Calculated properties

| Compound | Space group | Functional | Largest lasting moment of a d shell in the paramagnet [μB] | Largest instantaneous moment of a d shell [μB] | Mass enhancement of the quasiparticles |
|---|---|---|---|---|---|
| Mo₂AlC MAX phase | P6₃/mmc, no. 194 | PBEsol+DMFT | 0.074 | 1.744 | 1.105 |